DFT results

## the reaction CH3CCHCCH3* → CH3CCHCCH2* + H* on Al-terminated θ-CuAl2(001)
r2SCAN+rVV10//rev-vdW-DF2 results
remark: not checked against measurements
reaction energy (each species adsorbed separately): 0.16 eV

## gas-phase dissociative electron attachment e⁻ + HfCl3(Me-amd) → HfCl3⁻ + Me-amd, Me-amd: N,N'-dimethylacetamidinato
r2SCAN-D4//ωB97X-D3(BJ) results
remark: not checked against measurements
thermochemical threshold energy at 0 K: 3.84 eV

## wet-etch reaction in which aqueous F⁻ breaks the Si-Si bond of silicon modeled as a Si(SiH3)2(OH)-SiH3 cluster, 6 additional explicit water molecules, 1 M etchant, associative mechanism
PBE0-D3(BJ)/SMD//B3LYP-D4 results
remark: this method missed its lab check; in ωB97M-V/SMD it lies below a neighboring minimum, so is no barrier from that side
Gibbs energy of the third transition state relative to the separated reactants (H transfer, 25 °C): 52.5 kJ/mol

## hydroxylated monoclinic HfO2(-111) surface with terminal and bridging OH densities of 2.3 and 2.3 nm⁻², respectively, reaction O-MoO2Cl* + H2O → O-MoO2(OH)* + HCl (co-reactant's ligand exchange; following O-H* + MoO2Cl2 → O-MoO2Cl* + HCl; the grafted Mo is bonded to two O of the surface), 1.31 nm² slab cell
r2SCAN+rVV10 results
zero-point correction to the activation barrier (from the adsorbed state): -0.11 eV
zero-point correction to the transition-state energy (relative to the separated reactants): 0.00 eV
zero-point correction to the adsorption energy before reaction: 0.11 eV
zero-point correction to the reaction energy (from the separated reactants to the separated products): -0.08 eV

## H2S on the bare ruthenium (10-10) surface, coverage 1.09 per nm², reacted: split into S (on Ru) and 2 × H (on Ru), 2 S-H bonds opened
r2SCAN+rVV10 results
remark: this method missed its lab check; other products may be lower
reactive adsorption energy from the gas (negative if exothermic): -4.25 eV

## hafnium zirconate (space group Pc, monoclinic), K interstitial migration, an ordered alloy, path: the lowest for long-range travel along one line, charge +1
PBEsol results
remark: a rival form or path lies close; not checked against measurements
lowest principal value of the saddle's elastic dipole less the ground state's orientation average (positive if it expands the crystal): -16.0 eV
middle principal value of the saddle's elastic dipole less the ground state's orientation average (positive if it expands the crystal): 7.4 eV
highest principal value of the saddle's elastic dipole less the ground state's orientation average (positive if it expands the crystal): 16.3 eV

## GaCl3 adsorbed on α-cristobalite SiO2(101) with 2.4 OSiMe3 and 2.4 OH per nm², coverage 0.61 per nm², intact
r2SCAN+rVV10 results
remark: distant slab atoms move, so it may depend on the cell's size; one of several forms of this termination
deformation energy of the surface: 0.46 eV
deformation energy of the adsorbate: 0.30 eV
interaction energy of the deformed adsorbate and surface: -1.96 eV
nonlocal dispersion term of the adsorption energy: -0.54 eV
zero-point energy change on adsorption: 0.03 eV
highest harmonic wavenumber of the adsorbate: 429 cm-1

## polar Pca2₁ ZrO2 containing Zn on 3.12% of cation sites together with compensating O-site vacancies on 1.56% of O sites, cell and ions relaxed to zero stress, single Zr31ZnO63 SQS cell
r2SCAN+rVV10 results
volume per cation site: 33.91 Å³
mean polar displacement of the anions from their fluorite sites: 0.271 Å

## a-InGaZnO4 at a low density of 5.24 g/cm³, Ga atom (bonded to 4 O at 1.82 to 1.87 Å) (the highest in coupling of 3 such), pristine structure from quench run 4
LAK on r2SCAN geometries results
remark: such values missed their lab check; a learned potential made the glass
quadrupole coupling C_Q of ⁷¹Ga: 25.6 MHz

## CH2C(O)CHCHCHCH* dissociation to CH2C(O)CHCCHCH* + H* at the (111) surface of rhodium
optB88-vdW//rev-vdW-DF2 results
remark: the same calculation in rev-vdW-DF2 missed its lab check
activation barrier from the adsorbed reactant: 0.58 eV

## hydrogen-passivated silicon (110) surface outside the reaction site, reaction SiH4(g) → SiH3* + H* (dissociative adsorption) at two bonded surface atoms (bare Ge and bare Ge), 1.25 nm² slab cell
HSE06-D3(BJ)//r2SCAN+rVV10 with a CCSD(T) cluster correction results
remark: not checked against measurements
adsorption energy before reaction (negative if bound): -0.33 eV
reaction energy (from the separated reactants to the product): -1.82 eV

## bare W(110), reaction Mo(cht)(CO)3 → C10H7MoO3* + H* (by C-H scission; Mo(cht)(CO)3 = tricarbonyl(cycloheptatriene)molybdenum) at a full inhibitor layer of trimethoxy(propyl)silane (bound by Si(nPr)(OMe)3 → SiC5H13O2* + CH2O* + ½ H2; 2.0 per nm²), less one molecule per cell,, 1.48 nm² cell, gas at 10 Pa
transition-state theory on rev-vdW-DF2//r2SCAN+rVV10 results
remark: not checked against measurements; the reference layer relaxed to a lower form; with estimated vibrations
Arrhenius activation energy of the reaction from the adsorbed state (250 °C): 1.28 eV
log10 of the rate constant of the reaction from the adsorbed state in s⁻¹ (250 °C): 0.8
log10 of the reverse rate constant in s⁻¹ (250 °C): 5.7
log10 of the reaction probability per collision (250 °C): 0.0

## amorphous Al2O3 on amorphous InGa3Zn2O8, O atom (bonded to 1 H at 0.98 Å, 1 Ga at 1.84 Å and 1 Zn at 1.99 Å; bonded to the added H; 1.7 Å into the amorphous InGa3Zn2O8 from the interface) at a Ga vacancy with added 2 H (charge -1; 2.4 Å into the amorphous InGa3Zn2O8 from the interface) in a stack
HSE06 results
remark: one small model of the interface; includes a wider rearrangement of the stack
intrinsic-atomic-orbital (IAO) charge of O (ground state): -0.90 e

## diffusion of S along the fcc Cu Σ5 (210)[001] symmetric tilt GB
RPBE results
remark: the same calculation in r2SCAN missed its lab check
energy of the substitutional S above the most stable state of S there: 0.00 eV
energy of the pair of substitutional S and a vacancy on Cu sites above the most stable state of S there: 0.33 eV
energy of the S interstitial or interstitialcy above the most stable state of S there: 0.29 eV

## bare (100)-oriented silicon surface with asymmetric dimers in a primitive (2×2) pattern, S atom (bonded to 4 F, and to 2 Si of the surface) of intact adsorbed SF4, surface coverage 0.85 nm⁻²
PBEsol ΔSCF on r2SCAN+rVV10 geometries results
remark: its lab check passed, but had no case like this; at best metastable, as a reacted form is lower; less sure, as electrons probably drifted into a level that the hole pulls down
core-level S 2p3/2 binding energy (from the vacuum level of the adsorbate-free surface, calibrated to one measured line): 171.90 eV

## gaseous ZnMe(NiPr2), name: (diisopropylamido)(methyl)zinc
binary-encounter-Bethe (BEB) theory on Hartree-Fock orbitals with an ωB97M-V threshold results
remark: not checked against measurements
peak total electron-impact ionization cross section: 23.8 Å²
electron energy at the peak of the ionization cross section: 77 eV

## gas-phase dissociative electron attachment e⁻ + Mo(C4H6)(CO)3 → Mo(CO)3⁻ + 1,3-C4H6, ligand: butadiene
ωB97M-V//ωB97X-D3(BJ) results
remark: not checked against measurements
thermochemical threshold energy at 0 K: 1.26 eV

## RP Sr3Ti2O7, (001) film at +2% biaxial strain, space group Fmm2, the ideal Ruddlesden-Popper cell's axes a ≤ b, single domain at 0 K and fixed strain
r2SCAN+rVV10 with PBEsol's Born charges and ε∞ results
remark: this method missed its lab check; functionals give different space groups; the cell is polar, so this may be a frozen ferroelectric's response
lowest principal static permittivity: 23.6
middle principal static permittivity: 91.1
highest principal static permittivity: 179

## 6-atom tantalum cluster supported on monolayer HfS2 in the 1T phase, most stable cluster geometry obtained, surface reaction not included
HSE06+D3(BJ)//r2SCAN+rVV10 results
remark: the same calculation in r2SCAN+rVV10 missed its lab check; rests on an intact structure that is metastable against reacting with the surface
binding energy per atom against isolated adatoms (positive if bound): 0.76 eV
binding energy per atom against free atoms (positive if bound): 5.97 eV
energy to split into adsorbed clusters of 4 and 2 atoms: 4.24 eV

## KRh2P2 (space group I4/mmm, tetragonal), r2SCAN-relaxed structure
PBEsol + Boltzmann transport with a constant mean free path results
remark: not checked against measurements
transverse orbital magnetoresistance Δρ/ρ (averaged over three axes, with field times mean free path at 100 T nm): 0.87 %
transverse orbital magnetoresistance Δρ/ρ (averaged over three axes, with field times mean free path at 1000 T nm): 38 %
longitudinal orbital magnetoresistance Δρ/ρ (averaged over three axes, with field times mean free path at 100 T nm): 0.26 %
longitudinal orbital magnetoresistance Δρ/ρ (averaged over three axes, with field times mean free path at 1000 T nm): 10 %

## amorphous Al2O3 with 7.2 OH per nm², reaction butanal → C4H7O* + H* (as an enolate), 1.11 nm² cell, gas at 10 Pa
transition-state theory on r2SCAN+rVV10 results
remark: this method missed its lab check on sticking probabilities; includes a surface proton's move; one patch of a glass that a learned potential made; the slab has a lower form; with estimated vibrations
log10 of the prefactor of the reaction from the adsorbed state in s⁻¹ (250 °C): 11.7
log10 of the rate constant of the reaction from the adsorbed state in s⁻¹ (250 °C): 3.1

## (111)-oriented gold dialuminide surface (space group Fm-3m, cubic), fluorite-type structure, 17.3 Å slab, relaxed in the 1×1 cell, cut between atomic planes 1.73 Å apart, with Al outermost on both sides, for the Al atom 1.55 Å below the outermost atom
r²SCAN results
outward displacement from the bulk site: 0.02 Å
lateral displacement from the bulk site: 0.00 Å
Bader charge: 1.81 e
shortest Al-Au distance: 2.599 Å

## reaction Ir(MeCp)(chd)(g) + 63/2 H2O2(g) → Ir(s) + 12 CO2(g) + 39 H2O(g), chd: 1,3-cyclohexadiene
optB88-vdW//rev-vdW-DF2 results
remark: this method missed its lab check, putting depositions too far uphill
electronic reaction energy: -98.08 eV
reaction free energy with each gas at 1 bar (200 °C): -110.71 eV
reaction free energy with each gas at 1 bar (300 °C): -113.21 eV
reaction free energy with each gas at 1 bar (400 °C): -115.64 eV

## β-Si3N4(0001) with 6.0 NH2 and 6.0 NH per nm², cell's unreacted N-H bonds (16, held in place) around the step N-H* + Hf(NMe2)4 → N-Hf(NMe2)3* + HNMe2, 1.5 nm² cell
PBEsol Born charges results
remark: not checked against measurements; rough, from few k-points
summed infrared intensity of their stretches (before the step, field normal to the surface): 196 km/mol